First-principles data

1. orthorhombic Na4P2Se6 (space group Cmce): G0W0 with the Wannier-Mott model (from r2SCAN) energy of the lowest direct exciton by G0W0 and the Bethe-Salpeter equation 3.67 eV